3C-SiC (F-43m), Mn on Si's site, 3C polytype, charge +1, spin 1, about Td symmetry; HSE06 (remark: may be spin-contaminated); net spin on all the C atoms: -0.87 electrons; net spin on all the Mn atoms: 2.76 electrons; net spin on all the Si atoms: 0.11 electrons
diamond (carbon), substitutional Fe, q = +1, S = 1/2, near-D2d symmetry; PBEsol on HSE06 geometries (remark: not a gapped ground state in this method); net spin on all the C atoms: 0.28 electrons; net spin on all the Fe atoms: 0.72 electrons